Task: estimate the r2SCAN-D4//ωB97X-D3(BJ) result for the formation of the TiHF⁺/F⁻ ion pair in electron collisions with free TiHF2 molecules (remark: not checked against measurements).
Answer: 0 K thermochemical threshold energy 10.82 eV

Q: What does CCSD(T)//ωB97X-D3(BJ) give for the gas-phase electron-impact dissociative ionization Mo(CO)(N2) + e⁻ → CO⁺ + Mo(N2) + 2e⁻ (remark: not checked against measurements; a ground state's spin is unsure; a ligand is only loosely held, with no true bond)?
A: The 0 K thermochemical threshold energy is 15.01 eV.

Task: estimate the r2SCAN-D4//ωB97X-D3(BJ) result for the gas-phase dissociative electron attachment e⁻ + AlH2(OH2) → AlH(OH2) + H⁻ (remark: not checked against measurements; a structure keeps a stray imaginary mode).
Answer: 0 K thermochemical threshold energy 1.86 eV

Task: estimate the r2SCAN-D4//ωB97X-D3(BJ) result for dissociative electron attachment to gas-phase BH2(CF3) producing BH2⁻ and CF3 (remark: not checked against measurements; a ground state's spin is unsure).
Answer: 0 K thermochemical threshold energy 3.59 eV

Q: What does CCSD(T)//ωB97X-D3(BJ) give for the formation of the CH3OCF2⁺/F⁻ ion pair in electron collisions with free CF3OCH3 molecules (parent molecule: methyl trifluoromethyl ether) (remark: not checked against measurements)?
A: The 0 K thermochemical threshold energy is 9.34 eV.

Q: What does PBE0-D3(BJ)//ωB97X-D3(BJ) give for the SiCl(OH)⁺ + O + 2e⁻ channel in electron ionization of gaseous SiOCl(OH) (remark: not checked against measurements)?
A: The 0 K thermochemical threshold energy is 14.68 eV.

Task: estimate the PBE0-D3(BJ)//ωB97X-D3(BJ) result for the gas-phase ion-pair formation e⁻ + BCl(OtBu) → B(OtBu)⁺ (as loosely held pieces) + Cl⁻ + e⁻ (remark: not checked against measurements).
Answer: 0 K thermochemical threshold energy 7.90 eV

Q: What does r2SCAN-D4//ωB97X-D3(BJ) give for gas-phase negative ion formation via e⁻ + GeClBr2 → GeBr2⁻ + Cl (remark: not checked against measurements)?
A: The 0 K thermochemical threshold energy is 0.52 eV.

Q: What does CCSD(T)//ωB97X-D3(BJ) give for the gas-phase electron-impact dissociative ionization Fe(CO)3 + e⁻ → CO⁺ + Fe(CO)2 + 2e⁻ (remark: not checked against measurements; spin-contaminated)?
A: The 0 K thermochemical threshold energy is 15.36 eV.

Task: estimate the B2GP-PLYP-D3(BJ)//ωB97X-D3(BJ) result for the gas-phase ion-pair formation e⁻ + SiH3(NSi2H6) → SiH3⁻ + NSi2H6⁺ (rearranged) + e⁻ (remark: not checked against measurements).
Answer: 0 K thermochemical threshold energy 9.15 eV

Task: estimate the ωB97M-V//ωB97X-D3(BJ) result for the gas-phase dissociative ionization e⁻ + AuCl(NH3) → Au(NH3) + Cl⁺ + 2 e⁻ (remark: not checked against measurements).
Answer: 0 K thermochemical threshold energy 17.39 eV

Q: What does B2GP-PLYP-D3(BJ)//ωB97X-D3(BJ) give for the gas-phase dissociative ionization e⁻ + HfCp(NMe2)2 → HfCp(NMe2)⁺ (rearranged) + NMe2 + 2 e⁻ (remark: not checked against measurements)?
A: The 0 K thermochemical threshold energy is 9.44 eV.

Q: What does PBE0-D3(BJ)//ωB97X-D3(BJ) give for the gas-phase dissociative ionization e⁻ + FeCp(CO)2 → Fe(CO)2⁺ + Cp + 2 e⁻ (remark: not checked against measurements)?
A: The 0 K thermochemical threshold energy is 10.24 eV.

Q: What does ωB97M-V//ωB97X-D3(BJ) give for gas-phase negative ion formation via e⁻ + TaF4(NCO) → TaF3(NCO)⁻ + F (remark: not checked against measurements)?
A: The 0 K thermochemical threshold energy is 3.90 eV.

Q: What does ωB97M-V//ωB97X-D3(BJ) give for the gas-phase ion-pair formation e⁻ + TiF3(NMe2) → TiF2(NMe2)⁺ + F⁻ + e⁻ (remark: not checked against measurements)?
A: The 0 K thermochemical threshold energy is 9.97 eV.

Q: What does PBE0-D3(BJ)//ωB97X-D3(BJ) give for the RuO2⁺ + I + 2e⁻ channel in electron ionization of gaseous RuO2I (remark: not checked against measurements; includes a large, rough spin-orbit shift)?
A: The 0 K thermochemical threshold energy is 12.25 eV.

Task: estimate the r2SCAN-D4//ωB97X-D3(BJ) result for the formation of the YH⁺/H⁻ ion pair in electron collisions with free YH2 molecules (remark: not checked against measurements).
Answer: 0 K thermochemical threshold energy 8.33 eV

Task: estimate the B2GP-PLYP-D3(BJ)//ωB97X-D3(BJ) result for the formation of the MoClBr⁺/Cl⁻ ion pair in electron collisions with free MoCl2Br molecules (remark: not checked against measurements).
Answer: 0 K thermochemical threshold energy 8.91 eV

Q: What does PBE0-D3(BJ)//ωB97X-D3(BJ) give for the gas-phase dissociative electron attachment e⁻ + GeMe3(tBu) → GeMe2(tBu) + CH3⁻ (remark: not checked against measurements)?
A: The 0 K thermochemical threshold energy is 3.40 eV.

Task: estimate the r2SCAN-D4//ωB97X-D3(BJ) result for the dissociation of gas-phase SnCl2(AsH3) on electron capture into neutral Cl and a loose fragment complex of overall formula SnCl(AsH3)⁻ (remark: not checked against measurements).
Answer: 0 K thermochemical threshold energy 2.68 eV

Q: What does B2GP-PLYP-D3(BJ)//ωB97X-D3(BJ) give for the gas-phase dissociative ionization e⁻ + AlBr3(NHMe2) → AlBr3⁺ + HNMe2 + 2 e⁻ (remark: not checked against measurements)?
A: The 0 K thermochemical threshold energy is 12.27 eV.

Q: What does ωB97M-V//ωB97X-D3(BJ) give for the gas-phase dissociative ionization e⁻ + Hf(CH2SiMe3)Cl3 → HfCl3⁺ + CH2SiMe3 + 2 e⁻ (remark: not checked against measurements)?
A: The 0 K thermochemical threshold energy is 11.36 eV.

Task: estimate the r2SCAN-D4//ωB97X-D3(BJ) result for the gas-phase ion-pair formation e⁻ + GaMe2(NMe3) → GaMe2⁻ + NMe3⁺ + e⁻ (remark: not checked against measurements).
Answer: 0 K thermochemical threshold energy 7.36 eV

Task: estimate the r2SCAN-D4//ωB97X-D3(BJ) result for gas-phase negative ion formation via e⁻ + HNO3 → NO3⁻ + H (parent molecule: nitric acid) (remark: not checked against measurements).
Answer: 0 K thermochemical threshold energy 0.42 eV